DFT results

With r2SCAN, we obtain for YMnCoSi2 in I-4m2 a mean interband ε2 from 800 to 2500 nm of 29.

With r2SCAN, we obtain for tetragonal iron gallium germanide Fe$_{6}$GaGe in No. 123 a mean interband ε2 from 800 to 2500 nm of 23.

With r2SCAN, we obtain for tetragonal TaV$_{5}$Ir$_{2}$ intermetallic in No. 115 a mean interband ε2 from 800 to 2500 nm of 60.

With r2SCAN, we obtain for monoclinic Hf$_{3}$Zr$_{2}$Sn$_{2}$ intermetallic in No. 12 a mean interband ε2 from 800 to 2500 nm of 38.

Calculations on hexagonal hafnium gallium sulfide Hf$_{5}$Ga$_{3}$S in No. 193 with r2SCAN yield a mean interband ε2 from 800 to 2500 nm of 29.

Calculations on tetragonal strontium cobalt ruthenium phosphide SrCoRuP$_{2}$ in No. 119 with r2SCAN yield a mean interband ε2 from 800 to 2500 nm of 18.

Calculations on tetragonal Mg$_{2}$Au$_{6}$Zn intermetallic in No. 136 with r2SCAN yield a mean interband ε2 from 800 to 2500 nm of 66.

Calculations on YPdTl in P-62m with r2SCAN yield a mean interband ε2 from 800 to 2500 nm of 29.

With r2SCAN+rVV10, we obtain for monoclinic Y$_{4}$GaTe$_{2}$S in No. 10 a mean interband ε2 from 800 to 2500 nm of 14.

With r2SCAN, we obtain for orthorhombic PtCu$_{8}$Au$_{2}$ intermetallic in No. 71 a mean interband ε2 from 800 to 2500 nm of 30.

With r2SCAN, we obtain for tetragonal GdRh$_{2}$B$_{2}$C in No. 139 a mean interband ε2 from 800 to 2500 nm of 23.

Calculations on hexagonal Cu$_{4}$AuZn intermetallic in No. 191 with r2SCAN yield a mean interband ε2 from 800 to 2500 nm of 19.

With r2SCAN, we obtain for orthorhombic PdPt$_{5}$Ga$_{2}$ intermetallic in No. 55 a mean interband ε2 from 800 to 2500 nm of 26.

With r2SCAN, we obtain for HfZr2Ir3 in Immm a mean interband ε2 from 800 to 2500 nm of 33.

Calculations on orthorhombic strontium palladium rhodium nitride Sr$_{2}$PdRhN$_{2}$ in No. 47 with r2SCAN yield a mean interband ε2 from 800 to 2500 nm of 8.0.

Calculations on orthorhombic V$_{2}$CuGa intermetallic in No. 47 with r2SCAN yield a mean interband ε2 from 800 to 2500 nm of 22.